Simulation summary

BaWP$_3$ (No. 12) by DFT (PBEsol) -> density of states within about 0.2 eV of the Fermi energy 0.359 states/eV per atom
CrB-type yttrium monosilicide, sheared by +1.5% between the [001] and [010] axes by DFT (r2SCAN) -> density of states within about 0.2 eV of the Fermi energy 0.479 states/eV per atom, mean carrier speed at the Fermi energy 4.691 10⁵ m/s, E$_{strain}$ 0.835 meV atom⁻¹, tangential stress 0.802 GPa